{"compound": "reaction Si(SiH3)Cl2(g) + e⁻ → Si(SiH3)Cl⁺(g) + Cl⁻(g) + e⁻", "method": "r2SCAN-D4//ωB97X-D3(BJ)", "remark": "not checked against measurements", "thermodynamic threshold energy at 0 K [eV]": 8.26}
{"compound": "anatase TiO2 supercell of 16 formula units with 1 Al substituting for Ti and 1 Cl for O", "system": "lowest arrangement found, stress-free, space group P1, the ideal anatase cell's axes a ≤ b", "method": "DFT (LDA)", "remark": "not checked against measurements; the cell is polar, so this may be a frozen ferroelectric's response; includes local shifts around the defects", "ionic dipole moment per unit volume from formal charges [μC/cm²]": 4.3}
{"compound": "an O vacancy near the interface of Si4O5N2 on Si(001)", "system": "0.8 Å into the amorphous Si4O5N2 from interface 1, total charge 0, reaction: among the atoms of Si-Si + H2, a step that breaks H-H and forms Si-H and Si-H", "method": "RPBE", "remark": "one path at one site in one model; a more direct path may be much lower; not checked against measurements", "barrier for the forward reaction [eV]": 0.72, "Ea,rev [eV]": 2.57}
{"compound": "the reaction Ti(NH2)Cl* → Ti(HCl)(NH)* on N/Ti-terminated TiN(100)", "method": "RPBE//rev-vdW-DF2", "activation energy from the adsorbed reactant [eV]": 2.92}
{"compound": "a-InGaZnO4 (low density, 4.75 g/cc)", "system": "O atom (neighbours Ga at 1.96 Å (which has 4 O), Ga at 1.97 Å (4 O), Zn at 2.07 Å (3 O), Zn at 2.07 Å (4 O); 1.94 Å from the defect) at an O vacancy holding one H (charge +1; as H on metal; the missing O was bonded to 1 In, 1 Ga and 1 Zn; nearest metals Zn at 1.8 Å, Ga at 2.2 Å, In at 2.2 Å, Ga at 3.2 Å and Zn at 3.7 Å)", "method": "LAK ΔSCF on r2SCAN geometries", "remark": "not checked against measurements; a learned potential made the glass; without the cell's charged background, about 0.2 eV higher per unit of positive charge", "XPS chemical shift ΔEb of the O 1s level relative to its mean in the defect-free film [eV]": 0.83}
{"compound": "AlBr adsorbed on Al-terminated γ-TiAl(110)", "method": "RPBE//rev-vdW-DF2", "remark": "the same calculation in rev-vdW-DF2 missed its lab check", "adsorption energy E_ads (negative = bound) [eV]": -2.05, "formation energy, ΔE_form, using solid Al, HBr gas and H2 gas as references [eV]": -1.73}
{"compound": "the gas-phase protolysis TaI5 + N2H4 → Ta(NH2NH)I4 + HI", "method": "ωB97M-V//ωB97X-D3(BJ)", "remark": "this method missed its lab check on activation energies", "enthalpy of the singlet transition state for step 2 of 2 relative to the separated reactants at 298 K [kJ/mol]": -55.5}
{"compound": "a single Cu adatom on Al(111)", "method": "DFT (PBEsol)", "remark": "the same calculation in r2SCAN+rVV10 missed its lab check on metal adatoms", "adatom adsorption energy, E_ads = E(slab+atom) − E(slab) − E(atom) [eV]": -3.149}
{"compound": "4H-SiC", "system": "F_{C}-Vac_{Si} pair, on the hexagonal site of C and the quasi-cubic site of Si, net spin 0 μB at charge -1 and 1 μB at charge -2, in a metastable form at charge -2", "method": "DD-r2SCAN", "remark": "a lower electronic state was found; other motions may carry the capture; such barriers missed their lab check, and real ones can be far lower", "activation barrier for capture of a hole at charge -2, Marcus model [eV]": 1.88}
{"compound": "substitutional Ni at the Mo site 2.4 Å below the Si-terminated Mo3Si(110) surface", "method": "r2SCAN+rVV10 on rescaled rev-vdW-DF2 geometries", "remark": "the same calculation in rev-vdW-DF2 missed its lab check on pure metals", "substitution energy relative to bulk Mo and ferromagnetic bulk Ni [eV]": 0.79, "ΔE_seg (this site minus the equivalent site at 4.1 Å depth) [eV]": -0.50}
{"compound": "amorphous multicomponent oxide with In, Ga and Zn cations in a mole ratio of 5:1:3", "system": "O atom (bonded to 3 In and 1 Zn; 2.88 Å from the defect) at interstitial H (charge +1; as a hydroxyl; nearest metals In at 2.5 Å, In at 2.6 Å, In at 2.7 Å, In at 2.7 Å and In at 3.0 Å)", "method": "LAK on r2SCAN geometries", "remark": "such values missed their lab check; a learned potential made the glass", "¹⁷O C_Q [MHz]": -2.38}
{"compound": "Al2O3(0001) (α phase, clean surface)", "system": "surface O atom (bonded to 5 Al; 2.2 Å below the adsorbate-free surface's top heavy atom; one of 3 alike) beside reacted SiH3Cl (split into SiH3 (on O) and Cl (on Al)), coverage 0.73 per nm²", "method": "r2SCAN on r2SCAN+rVV10 geometries", "remark": "other products may be lower", "net Bader charge of the oxygen atom in the ground state [e]": -1.70, "Bader charge on O in the core-hole state, including the charge of the hole [e]": -0.99, "max–min spread in initial-state O 1s chemical shifts among like atoms [eV]": 0.25}
{"compound": "free-standing (010) slab of polar orthorhombic (Pca21) HfO2 with 6 cation layers", "system": "polar axis c, with 2 HCl taken up on each face per 26 Å² cell", "method": "r2SCAN on r2SCAN+rVV10 geometries", "remark": "not checked against measurements", "surface energy γ (mean of both faces, relative to the crystal and free HCl at 0 K) [J/m²]": -0.21, "total energy referenced to the bulk monoclinic (P21/c) crystal and isolated HCl molecules at T = 0 K [meV per cation]": 2.8, "E_rel of the parent crystal (reference: bulk monoclinic P21/c) [meV per cation]": 61.7, "adsorption energy per HCl relative to the bare film (negative if favorable) [eV]": -1.885}
{"compound": "clean RuAl(110)", "system": "C atom (in C4H11NSi; bonded to 2 H, N and C; one of 2 alike) of reacted SiH3(NEt2) (split into C4H11NSi (on Al and Ru) and 2 × H (on Ru)), coverage 1.00 per nm²", "method": "RPBE ΔSCF on r2SCAN+rVV10 geometries", "remark": "not checked against measurements; other products may be lower", "core-level C 1s binding-energy shift (relative to C bonded to 2 H, N and C in gaseous SiH3(NEt2), after adding the adsorbate-free surface's work function) [eV]": -1.35}
{"compound": "amorphous SiO2 surface bearing 4.1 OH groups per nm²", "system": "reaction O-H* + MoO2Br2 → O-MoO2Br* + HBr at a full inhibitor layer of (dimethylamino)trimethylsilane (bound by SiMe3(NMe2) + H* → SiC3H9* + C2H7N; 2.8 per nm²), less one molecule per cell,, 1.45 nm² cell, gas at 10 Pa", "method": "transition-state theory on HSE06-D3(BJ)//r2SCAN+rVV10", "remark": "not checked against measurements; one patch of a glass that a learned potential made; the slab has a lower form; with estimated vibrations", "Arrhenius activation energy of the surface reaction starting from the adsorbed state at 400 °C [eV]": 0.77, "base-10 logarithm of the unimolecular rate constant from the adsorbed state in s⁻¹ at 400 °C": 6.9, "log10(k_rev/s⁻¹) at 400 °C": 8.6, "−kB d ln k_des/d(1/T) of the gaseous product at 400 °C [eV]": 0.30, "log10 k_des (k_des in s⁻¹) for the gaseous product at 400 °C": 12.4, "log10 of the probability of reaction per gas-surface collision at 400 °C": -5.8}
{"compound": "layer of H adatoms on the Si-terminated (112) surface of tetragonal WSi2", "system": "1.24 nm² cell", "method": "rev-vdW-DF2", "remark": "not checked against measurements; lies above a mixture of thinner and denser layers in rev-vdW-DF2", "average formation energy per adsorbate at a coverage of 14.5 nm⁻², relative to gas-phase H2 [eV]": -0.20}
{"compound": "the gas-phase reaction La(Me-amd)3 → La(Me-amd)2 + Me-amd", "system": "Me-amd: N,N'-dimethylacetamidinato", "method": "a collision-limit estimate on r2SCAN-D4//PBE0-D3(BJ)", "remark": "not checked against measurements", "log₁₀ of the upper-bound high-pressure-limit rate coefficient in s⁻¹ at 200 °C": -27.4, "log₁₀ of the upper-bound high-pressure-limit rate coefficient in s⁻¹ at 300 °C": -19.3, "log₁₀ of the upper-bound high-pressure-limit rate coefficient in s⁻¹ at 400 °C": -13.6}
{"compound": "B-doped orthorhombic Pbcn HfO2 with 6.25% of cation sites doped and charge-compensating O vacancies on 1.56% of O sites", "system": "stress-free, one quasi-random Hf30B2O63 cell", "method": "r2SCAN+rVV10", "unit-cell volume per cation site [Å³]": 36.06}
{"compound": "bare W(110)", "system": "C atom (bonded to H and 2 C, and to W of the surface; C-C 1.44 to 1.46 Å, C-surface W 2.51 Å) of intact adsorbed pyridine, coverage 0.88 per nm²", "method": "RPBE ΔSCF on r2SCAN+rVV10 geometries", "remark": "its lab check passed, but had no case like this", "binding energy of the C 1s photoemission line (zero at the Fermi level, calibrated using one measured line) [eV]": 284.55}
{"compound": "polar orthorhombic (Pca21) ZrO2 with N on 3.12% of the anion sites and compensating vacancies on 1.56% of the O sites", "system": "stress-free, Zr32O61N2 cell", "method": "hybrid DFT (HSE06)", "remark": "not checked against measurements", "direction-averaged optical permittivity": 4.76}
{"compound": "SiI2(CH3)2* on Mo(110)", "method": "rev-vdW-DF2", "remark": "some starts fell apart, so it may be short-lived", "ΔE_ZPE upon adsorption [eV]": -0.02, "q_Bader(ads) [e]": -0.15, "adsorption-induced work function change at a coverage of one adsorbate per 1.12 nm² [eV]": -1.37, "highest adsorbate normal-mode frequency (harmonic approximation) [cm-1]": 3035}
{"compound": "amorphous Ga2O3", "system": "Ga atom (bonded to 4 O; 3.78 Å from the defect) at interstitial H (charge -1; as a hydroxyl; nearest metals Ga at 2.5 Å, Ga at 2.6 Å, Ga at 2.6 Å, Ga at 2.7 Å and Ga at 3.0 Å)", "method": "LAK on r2SCAN geometries", "remark": "such values missed their lab check; a learned potential made the glass; metals trap two of the electrons, and in HSE06 such forms are almost never as stable as charge +1", "C_Q (e²qQ/h) of ⁷¹Ga [MHz]": -10.3}
{"compound": "gas-phase dissociation Rh(cod) → Rh + cod", "system": "cod: 1,5-cyclooctadiene", "method": "r2SCAN-D4//ωB97X-D3(BJ)", "remark": "not checked against measurements; a ground state's spin is unsure; an atom's spin-orbit lowering may be too small", "0 K bond dissociation energy [eV]": 3.15}
{"compound": "sp²-bonded a-BN", "system": "one Xe atom", "method": "transition-state theory on PBE0-D3(BJ) on r2SCAN+rVV10 geometries", "remark": "not checked against measurements; the glass is a bond-switching model; uncertain by an order of magnitude or more; a real film may be far more permeable", "common logarithm of the infinite-dilution permeability in mol m⁻¹ s⁻¹ Pa⁻¹ at T = 25 °C (median of 5 supercells)": -86.9, "common logarithm of the infinite-dilution permeability in mol m⁻¹ s⁻¹ Pa⁻¹ at T = 200 °C (median of 5 supercells)": -60.1, "common logarithm of the infinite-dilution permeability in mol m⁻¹ s⁻¹ Pa⁻¹ at T = 400 °C (median of 5 supercells)": -46.5}
{"compound": "gaseous MoCl3I", "system": "name: trichloroiodomolybdenum", "method": "B2GP-PLYP-D3(BJ)//ωB97X-D3(BJ)", "remark": "not checked against measurements", "first vertical ionization energy [eV]": 8.21, "adiabatic ionization energy [eV]": 8.21, "adiabatic EA [eV]": 2.67}
{"compound": "rearranged form of amorphous Si3N4 with F and NH, after replacing 2.6 N per nm² by 3 F each", "system": "1.16 nm² cell", "method": "HSE06//r2SCAN+rVV10", "remark": "a rebuilt layer, which a real surface needn't reach; one patch of a glass that a learned potential made", "E_VBM − E_vac for the upper half of the slab [eV]": -7.98, "lowest unoccupied state in the upper half of the slab, referenced to the vacuum level [eV]": -1.78}
{"compound": "gallium substituting for zinc at the 180-degree domain wall on (11-20) in wurtzite ZnO", "system": "the armchair inversion boundary, charge +1, one defect per 116 Å² of wall, wall moving held flat", "method": "HSE06 on r2SCAN+rVV10 geometries", "remark": "not checked against measurements; uncorrected for its images' field, which can attract the wall", "barrier to the wall stepping through the defect in the more favourable direction [eV]": 1.026, "energy barrier for the domain wall to step through the defect in the harder direction [eV]": 1.026, "highest overall energy barrier for domain-wall motion past the defect in the easier direction [eV]": 1.041, "overall energy barrier for the domain wall to pass the defect, harder direction [eV]": 1.042}
{"compound": "the gas-phase dissociation TiCp(NMe2)3⁺ → Ti(NMe2)3⁺ + Cp", "method": "ωB97M-V//ωB97X-D3(BJ)", "remark": "not checked against measurements", "energy change on dissociation at 0 K [eV]": 2.47}
{"compound": "adlayer of SiF on the Si termination of C54-structured TiSi2(111)", "system": "1.36 nm² cell", "method": "RPBE//rev-vdW-DF2", "remark": "not checked against measurements; the surface itself rearranges; at best metastable in rev-vdW-DF2", "E_f/adsorbate (mean) at 13.2 per nm², gas references HF, SiH4 and H2 [eV]": -0.52}
{"compound": "N-Ga3 dangling bond near the polar GaN/SiO2 interfaces", "system": "0.8 Å into the GaN from interface 2, the N face, (000-1), of GaN against SiO2, total charge 0, reaction: N• + H2 → N-H + H", "method": "RPBE", "remark": "one path at one site in one model; the reactants have a lower arrangement; not checked against measurements", "reaction energy [eV]": -0.55}
{"compound": "zinc-blende-type Al0.75Sc0.25N alloyed with La at a cation fraction of 2.08%", "system": "stress-free, one quasi-random Al35Sc12LaN48 cell", "method": "r2SCAN+rVV10", "remark": "not checked against measurements", "a-axis length [Å]": 4.515}
{"compound": "NH2OH + SiF2(OH)(OSiH3) → SiF2(OH)(ONH2) + SiH3(OH) (in water)", "system": "undissociated molecules at 1 mol/L in pure water, no explicit solvent", "method": "PBE0-D3(BJ)/SMD//B3LYP-D4", "remark": "checked against only a few measurements", "free energy of reaction ΔGr (T = 25 °C) [kJ/mol]": 22.2}